Computed values

Calculations on the point defect La(Ca) in CaPd4P2 (space group P42/mnm) (12.5% La substitution) with PBEsol yield a DOS within ~0.4 eV of EF of 0.523 states/eV per atom.
Calculations on a neutral Y vacancy (next to 3 Sb and 3 Te) in Y8Sb3PTe4 (space group R-3m) (32-atom cell) with r2SCAN yield a DOS within ~0.4 eV of EF of 0.332 states/eV per atom.
Calculations on the point defect Ti(Ca) (next to 12 Au and 2 Ca) in Ca2Au3Bi (space group P6/mmm) (1 in every 12 substituted) with r²SCAN+D3(BJ) (remark: doubtful) yield a DOS within ~0.4 eV of EF of 0.326 states/eV per atom and a net spin magnetization integrated over the cell of 1.161 μB.
With LDA, we obtain for Pb substituting for In in Zr3ZnIn2 (space group P4/mmm) (1 in 18) a DOS within ~0.4 eV of EF of 0.801 states/eV per atom.
Calculations on Ti3NTe (space group Cmcm) with r2SCAN yield a DOS within ~0.4 eV of EF of 0.681 states/eV per atom.
With PBEsol, we obtain for Ta substituting for Nb (site 1 of 3) in Nb3MoAl2C2 (space group P3m1) (1 in 12) a DOS within ~0.4 eV of EF of 0.386 states/eV per atom.
Calculations on La2Au3Ga5 (space group P-4m2) with SCAN+rVV10 yield a DOS within ~0.4 eV of EF of 0.430 states/eV per atom.
With PBEsol, we obtain for Ca4Cu2S5O (space group C2/m) a DOS within ~0.4 eV of EF of 0.111 states/eV per atom.
With r2SCAN, we obtain for the neutral point defect V(O) in CeCuOS (space group P4/nmm) (calculated in a cell of 32 atoms) a DOS within ~0.4 eV of EF of 0.416 states/eV per atom, a spin polarization around the Fermi energy of 85.91 %, a net spin magnetization integrated over the cell of 7.999 μB and a largest local magnetic moment (spin contribution) of 0.969 μB.
With r2SCAN, we obtain for Ba2MgAu4Si3 (space group P-4m2) a DOS within ~0.4 eV of EF of 0.393 states/eV per atom.
With HSE06, we obtain for Pt substituting for Au in CoAuSn6 (space group R-3) (1 in 4) a DOS within ~0.4 eV of EF of 0.397 states/eV per atom.
With r2SCAN, we obtain for Ag substituting for Cu in Fr2CuF6 (space group Fm-3m) (1 in 4) (remark: doubtful: the cells may differ in a second way, such as a distortion that only some of them made, so their differences needn't come from the stated change) a DOS within ~0.4 eV of EF of 0.282 states/eV per atom and a spin polarization around the Fermi energy of 80.89 %.
With HSE06, we obtain for IrGe2 (space group Fm-3m) a DOS within ~0.4 eV of EF of 0.363 states/eV per atom.
Calculations on ordered Cu2Te0.5Se2.5 (space group Pmmn) with LDA yield a DOS within ~0.4 eV of EF of 0.574 states/eV per atom.
With PBEsol, we obtain for a neutral C interstitial in Ti2CSi (space group P63/mmc) (32-atom cell) a DOS within ~0.4 eV of EF of 0.344 states/eV per atom.
With HSE12, we obtain for Ag substituting for Pd in SrPdIn4 (space group P21/m) (1 in 4) a DOS within ~0.4 eV of EF of 0.299 states/eV per atom.
Calculations on the point defect Cl(O) (site 2 of 4) in Ba3ZrTa2O9 (space group P4/mmm) (1 in every 18 substituted) with HSE06 yield a DOS within ~0.4 eV of EF of 0.168 states/eV per atom.
With LDA, we obtain for the point defect Hf(Ta) in TiTa2 (space group I4/mmm) (1 in every 18 substituted) a DOS within ~0.4 eV of EF of 1.583 states/eV per atom.
Calculations on a neutral In-on-Co antisite (9-fold site) in La3Co2In4 (space group P3) (27-atom cell) with SG4 yield a DOS within ~0.4 eV of EF of 0.809 states/eV per atom.
Calculations on B2 CoGa with r2SCAN yield a DOS within ~0.4 eV of EF of 0.587 states/eV per atom.
Calculations on TaCrGaC (space group P-3m1) with PBEsol yield a DOS within ~0.4 eV of EF of 0.664 states/eV per atom.
With WC, we obtain for the neutral point defect V(Pt) in Pt2Pd5Al (space group Pbam) (calculated in a cell of 32 atoms) a DOS within ~0.4 eV of EF of 1.040 states/eV per atom.
With r2SCAN, we obtain for a neutral Nb vacancy (site 1 of 5) in Nb12Pd3In (space group Pmmm) (32-atom cell) a DOS within ~0.4 eV of EF of 0.988 states/eV per atom.
With r2SCAN, we obtain for the point defect Sr(Ba) in Ba2Mg3Ag (space group R-3m) (1 in every 8 substituted) a DOS within ~0.4 eV of EF of 0.803 states/eV per atom.
With vdW-DF-cx, we obtain for a neutral Sn-on-Ni antisite (site 1 of 3) in Sr2Ni4SnSb3 (space group P-4m2) (30-atom cell) a DOS within ~0.4 eV of EF of 0.533 states/eV per atom.
Calculations on BaYAu2 (space group P4/mmm) with PBEsol yield a DOS within ~0.4 eV of EF of 0.726 states/eV per atom.
With LDA, we obtain for Sc2Pt4ZnSi3 (space group P-4m2) a DOS within ~0.4 eV of EF of 0.578 states/eV per atom.
Calculations on Ba2Sr2Ir2O9 (space group P-3m1) with v2-sregTM yield a DOS within ~0.4 eV of EF of 0.365 states/eV per atom, a spin polarization around the Fermi energy of -54.91 % and a largest local magnetic moment (spin contribution) of 1.126 μB.
Calculations on a neutral Pd-on-Zn antisite in RhPdZnGa (space group P4mm) (32-atom cell) with r2SCAN yield a DOS within ~0.4 eV of EF of 0.294 states/eV per atom.
Calculations on Sc4PtCu2Ga (space group R-3m) with MS-B86bl yield a DOS within ~0.4 eV of EF of 0.622 states/eV per atom.
With HSEsol, we obtain for the neutral point defect Mo(W) (next to 2 Mo and 6 W) in W8Mo (space group I4/mmm) (calculated in a cell of 27 atoms) a DOS within ~0.4 eV of EF of 0.388 states/eV per atom.
Calculations on chromium disulfide (space group Pa-3) with PBEsol yield a DOS within ~0.4 eV of EF of 0.318 states/eV per atom, a spin polarization around the Fermi energy of -79.50 % and a largest local magnetic moment (spin contribution) of 2.148 μB.